Computed values

With ωB97M-V with measured sublimation enthalpies and rev-vdW-DF2's formation energy of the solid, we obtain for the reaction Al(CH3CH(CH2)CH3)3(g) + Ru(EtCp)2(g) → RuAl(s) + 2 cyclo[C(CHCH3)CHCHCHCH](g) + 3/2 CH3CH(CH3)CH3(g) + 3/2 CH3C(CH2)CH3(g) + H2(g) (remark: this method missed its lab check) a 298 K reaction enthalpy of 1.46 eV. With ωB97M-V with measured sublimation enthalpies, we obtain for the reaction MoO2F2(g) + (CH3)2NNH2(g) → Mo(s) + 2 HCN(g) + 2 H2O(g) + 2 HF(g) (remark: this method missed its lab check) a 298 K reaction enthalpy of 1.03 eV.